DFT results

cubic Mg2Ge, substitutional gallium on the magnesium site, on 1 of 32 sublattice sites
functional: BLYP
remark: doubtful
net spin moment of the cell: 0.421 μB
largest spin moment on one atom: 0.050 μB

wurtzite MgTe (space group P6_3mc, hexagonal), substitutional germanium on the tellurium site, on 1 of 18 sublattice sites
functional: optB88-vdW+SOC
net spin moment of the cell: 1.977 μB
largest spin moment on one atom: 0.515 μB
largest orbital moment on one atom, in size: 0.026 μB